5-atom Pd nanocluster on adsorbate-free beta-Si3N4(0001), lowest-energy structure found, unreacted with the surface; r2SCAN+rVV10 (remark: this method missed its lab check; this method wrongly makes the bulk metal magnetic; the surface is metastable, as it has a lower form); energy per atom above the bulk-metal reference 0.18 eV
lanthanum interstitial in amorphous Si4O5N2, q = 0, average of the lowest-energy sites of the cells; HSE06 on r2SCAN geometries (remark: not checked against measurements; a learned potential made the glass; charge or spin leaves the guest in some cells); solution energy (atomic La reference) -5.12 eV
hydroxylated monoclinic ZrO2(-111), with 4.5 bridging OH per nm², reaction O-H* + AlCl3 → O-AlCl2* + HCl (first ligand exchange), A_cell = 1.33 nm²; HSE06-D3(BJ)//r2SCAN+rVV10; calculated band gap of the thin slab before the reaction step (surface states included) 5.54 eV; slab HOMO energy vs. vacuum before reaction -7.23 eV; vacuum-aligned lowest empty level of the slab before the surface reaction -1.68 eV; calculated gap between the highest occupied and lowest unoccupied levels of the reacted thin slab (surface states included, any gaseous product removed) 5.49 eV; highest occupied level of the slab relative to the vacuum level after the reaction and removal of any gaseous product -7.74 eV; position of the reacted slab's lowest empty electronic state relative to E_vac after release of any product gas -2.25 eV
diamond-cubic germanium, complex of Al on a lattice site and N on a lattice site (Al_Ge–N_Ge), total spin moment of 1 μB in the -1 charge state and 0 μB in the -2 charge state; DD-r2SCAN + one-dimensional multiphonon theory with HSE06 coupling (remark: one charge is never the lowest (negative U); the carrier changes its orbital on the way; from an extrapolated curve; other routes probably dominate; such values missed their lab check badly, and real capture can be far faster); direct multiphonon-emission cross section for valence-band hole capture at 300 K, q = -2 7.8e-15 cm²
hydroxylated (0001) slab of hexagonal La2O3 (OH coverage: 10.0 nm⁻²), C atom (in C6H17HfN2O; bonded to 3 H and N; one of 2 alike) of the adsorbed product of the step O-Hf(NEtMe)3* + H2O → O-Hf(NEtMe)2(OH)* + HNEtMe (earlier: Hf(NEtMe)4 binds at O-H and loses NEtMe as HNEtMe), adsorption density 0.83 nm⁻²; r2SCAN on r2SCAN+rVV10 geometries (remark: one of several forms of this termination; the surface is metastable, as it has a lower form; the product may have lower forms); ground-state partial charge on C from Bader analysis 0.41 e; full span of initial-state C 1s XPS shifts within the set of like atoms (highest − lowest) 0.10 eV
boron monoarsenide (BAs) (F-43m), Ca_B at the (111) CTB, rotational twin, charge state -1; r2SCAN (VASP) (remark: not checked against measurements; a lower structure may be missing; uncertain by about 0.005 eV from the potential step across the fault); dopant segregation energy at the site closest to the fault plane, taken from the side of the polar fault with the lower dopant energy, negative values meaning segregation is favored -0.128 eV; dopant segregation energy at the most favorable site near the fault, taken from the side of the polar fault with the lower dopant energy, negative values meaning segregation is favored -0.521 eV
a-In–Ga–Zn–O with cation ratio In:Ga:Zn = 1:3:2, O atom (bonded to 2 In and 1 Ga; 2.63 Å from the defect) at an O vacancy (charge +2; the missing O was bonded to 2 Ga; nearest metals Ga at 1.6 Å, Ga at 2.7 Å, Zn at 2.8 Å, Ga at 3.1 Å and In at 3.5 Å); HSE06 on r2SCAN geometries (remark: such values missed their lab check; a learned potential made the glass; includes a lasting rearrangement of the glass); oxygen-17 quadrupolar coupling C_Q 5.66 MHz
formation of PtH(CH3)2I(CO) from Pt(CH3)2(CO) and HI by gas-phase oxidative addition; ωB97M-V//ωB97X-D3(BJ) (remark: this method missed its lab check on transition metals' reaction enthalpies; a species has a lower, rearranged form); H(products) − H(reactants) at 298 K -78.6 kJ mol⁻¹; Gibbs free energy of reaction at 100 °C and 1 bar -24.1 kJ mol⁻¹; Gibbs free energy of reaction at 200 °C and 1 bar -9.3 kJ mol⁻¹; Gibbs free energy of reaction at 300 °C and 1 bar 5.5 kJ mol⁻¹; Gibbs free energy of reaction at 400 °C and 1 bar 20.2 kJ mol⁻¹
HF-induced Si–C bond scission in Si(CH3)(OH)2–CH3 (low-k OSG cluster model) in water, 3 further explicit waters, etchant at 1 mol/L, a second alternative to the lowest path found, direct path with no adduct; r2SCAN-D4/SMD//B3LYP-D4 (remark: this method missed its lab check); Gibbs free energy of activation ΔG‡ at 25 °C for the greatest climb from the reactants or any previously reached minimum 155.6 kJ mol⁻¹
elementary step CH3OH* → CH3O* + H* on N(CH3)2-covered Mo(110) with 4.5 preadsorbed N(CH3)2 per nm², slab cell with a surface area of 1.12 nm²; rev-vdW-DF2 (remark: not checked against measurements; the layer rearranges into a higher form than its reference, and a lower one may exist); ΔEr (each adsorbed species calculated separately) -1.66 eV
Zn/Sb co-substituted rutile TiO2 (4 Zn and 8 Sb per 12 f.u., each replacing one Ti), lowest-energy config. found, stress = 0, SG P42/mnm, ideal rutile axes a ≤ b; DFT (LDA) (remark: the same calculation in r2SCAN+rVV10 missed its lab check; undoped rutile TiO2 comes out much too soft); soft-mode frequency along the a axis 179 cm⁻¹; ω_soft (E ∥ b) 179 cm⁻¹; polar soft-mode frequency ωSM along c 453 cm⁻¹; soft-mode share of the a-axis lattice permittivity 0.24; soft-mode fraction of the ionic dielectric tensor component ε_ion,bb 0.24; relative weight of the soft mode in the phonon part of the permittivity (E ∥ c) 0.86
anatase TiO2 (I41/amd), S migration by the interstitial mechanism, path: the lowest for long-range travel, charge +2; DFT-HSE06 (remark: not checked against measurements); diffusion energy barrier 1.11 eV; pressure derivative of the migration barrier, dE_m/dP 3.8 Å³; strain derivative of the migration barrier for biaxial strain in the (001) plane (tensile positive) 73 meV/%; minimum strain derivative of the migration barrier over orientations, uniaxial stress along [100] (tensile strain positive) 0 meV/%; maximum strain derivative of the migration barrier over orientations, uniaxial stress along [100] (tensile strain positive) 59 meV/%